formula & space group & case & theory & remark & Zn 2p core-level shift (CLS) referenced to the ideal bulk crystal [eV] \\
\hline
IGZO & No. 10 & oxygen vacancy, Ga and Zn ordered in rows, charge 0, on the O site with 2 Ga at 1.88 to 2.15 Å and 2 Zn at 1.97 Å, atom: Zn with 4 O at 2.01 to 2.28 Å, 1.7 Å from the defect & PBEsol ΔSCF on r2SCAN geometries & such values missed their lab check, which had only other elements & 0.19 \\